Calculated properties

Mn2Fe5Al (P4/mmm, No. 123) / DFT-r2SCAN / magnetization M: 2.46 μB per atom
TiMoCN (R3m, No. 160) / DFT-r2SCAN / magnetization M: 0.00 μB per atom
VSO3 (Pnma, No. 62) / DFT-PBE / magnetization M: 0.00 μB per atom
La3GdO4Cl4 (Pmm2, No. 25) / DFT-r2SCAN / magnetization M: 0.00 μB per atom
U2Pt2Sn (P4_2/mnm, No. 136) / DFT-r2SCAN (remark: the magnetic order is undecided) / magnetization M: 0.02 μB per atom
CsBF4 (Pnma, No. 62) / DFT-PBEsol / magnetization M: 0.00 μB per atom
Mg2MnN2 (I4/mmm, No. 139) / DFT-r2SCAN / magnetization M: 0.00 μB per atom
BaCuScS3 (Cmcm, No. 63) / HSEsol / magnetization M: 0.00 μB per atom
Sr3SnN (Pm-3m, No. 221) / DFT-PBE / magnetization M: 0.00 μB per atom
Zr5Pt3Ga (P6_3/mcm, No. 193) / DFT-r2SCAN / magnetization M: 0.00 μB per atom
Fe3Si4As3 (R-3m, No. 166) / DFT-r2SCAN / magnetization M: 0.00 μB per atom
CsAgTe (P6_3/mmc, No. 194) / DFT-r2SCAN / magnetization M: 0.00 μB per atom
ScNbOS2 (R-3m, No. 166) / DFT-r2SCAN / magnetization M: 0.00 μB per atom
P2H4 (P2_1/c, No. 14) / r2SCAN+D4 / magnetization M: 0.00 μB per atom
NaEuMo2O8 (I-4, No. 82) / DFT-r2SCAN (remark: the magnetic order is undecided) / magnetization M: 0.50 μB per atom
Zn3FeInO6 (R3m, No. 160) / r2SCAN+U / magnetization M: 0.00 μB per atom
CsTl2SbF6 (R3, No. 146) / r2SCAN+rVV10 / magnetization M: 0.00 μB per atom
Tl2Bi2MnSe5 (R-3m, No. 166) / r2SCAN+rVV10 (remark: the magnetic order is undecided) / magnetization M: 0.00 μB per atom
perovskite-type RbTaO3 / DFT-r2SCAN / magnetization M: 0.00 μB per atom
KTl2YCl6 (Fm-3m) / r2SCAN0 / magnetization M: 0.00 μB per atom
LiBaMnO3 (C2/m) / r2SCAN+U / magnetization M: 0.00 μB per atom
BiMn6O8 (Fm-3m) / DFT-r2SCAN / magnetization M: 0.04 μB per atom
Bi4CuCoO8 (P4/n, No. 85) / r2SCAN+U / magnetization M: 0.00 μB per atom
Pt5C2O2Cl10 (P-1, No. 2) / r2SCAN+D4 / magnetization M: 0.00 μB per atom